Simulation summary

crystal & space group & case & functional & remark & result & observed \\
\hline
CoFe & Cmme & (010) surface, 7.9 Å film & GGA-PBEsol & - & work function Φ 4.99 eV & - \\
monoclinic ordered Sc$_{0.75}$Al$_{0.25}$N & #12 & (010) face, 7.7 Å film & BLYP & - & CBM depth below vacuum 2.29 eV & - \\
tetragonal BaSrTa$_{2}$O$_{6}$ & #123 & neutral oxygen vacancy (VO) (site 3 of 3), 30-atom cell & r²SCAN & - & mean radial displacement of the defect's first coordination shell (positive outward) -0.010 angstrom; max. displacement of host atoms 0.023 angstrom & - \\
rhombohedral ordered Ga$_{0.6}$Al$_{0.4}$P & #160 & (11$\bar{2}$0) face, 3.9 Å film & GGA-PBE & - & ionization potential 5.76 eV & - \\
Y2Sc4AlGaN8 & P1 & - & PET-MAD-S 1.6 (machine-learned potential) & - & K$_{0}$ 172 GPa & - \\
CoNiSi4 & C2/m & (001) surface, 6.4 Å film & WC & doubtful: it includes the strain energy of another functional's geometry & specific surface energy 2.06 J/m^2 & - \\
trigonal Cd$_{3}$SeTe$_{2}$ & #156 & (11$\bar{2}$0) face, 4.5 Å film & DFT-LDA & - & average distance from each atom to its closest neighbor 2.618 angstrom; z$_{max}$ − z$_{min}$ of the slab's atomic positions 2.901 angstrom; shortest interatomic distance d$_{min}$ 2.531 angstrom & - \\
m-hafnium oxide & - & phosphorus incorporated on the oxygen sublattice (PO) (3-fold site), 1 in 16 & HSE06@PBE & - & computed largest E$_{g}$ near the Fermi energy 1.922 eV; computed energy gap between occupied and unoccupied states 1.782 eV; net μ$_{spin}$ per cell 1 Bohr magnetons; maximum spin magnetic moment on a single atom 0.261 Bohr magnetons & undoped HfO2 (monoclinic, P21/c): band gap 6.0 eV (approximate) \\
orthorhombic Ga$_{2}$AlN$_{3}$ & #44 & (010) face, 19.1 Å film & r²SCAN & - & ionization potential 6.12 eV & - \\
monoclinic GeC$_{3}$O$_{8}$ & #5 & aluminum incorporated on the carbon sublattice (AlC) (site 2 of 2), 1 in 6 & MACE-MPA-0 (machine-learned potential) & - & substitution energy E$_{sub}$ -5.90 eV & - \\
monoclinic SnGeSi$_{2}$O$_{8}$ & #6 & - & HSE & - & computed bandgap energy 4.20 eV & - \\
monoclinic NiAl$_{2}$ & #11 & (010) face, 7.0 Å film & GGA-PBE & - & specific surface energy 1.11 J/m^2 & - \\